Calculated properties

With r2SCAN+rVV10, we obtain for a shorted capacitor of tetragonal (P4mm) PbTiO3 (001) between RuO2-ended SrRuO3(001) electrodes (17 cation planes thick, ending in PbO, cubic perovskite SrRuO3 strained to fit the film, abrupt single-domain model, with Sr in place of all the outermost cations at its top interface, polarized toward the top interface, at the interface that the polarization points toward) (remark: not checked against measurements) a height of the first electrode layer above the film's outermost cations of 1.78 Å, a buckling of the first electrode layer of 0.09 Å, a QTAIM charge per unit area on the closer half of the electrode of -2.77 e/nm², an average Bader charge per O atom in the film's outermost O layer of -1.20 e and a z(outermost O) − z(outermost cations) in the film (z pointing outward) of -0.23 Å.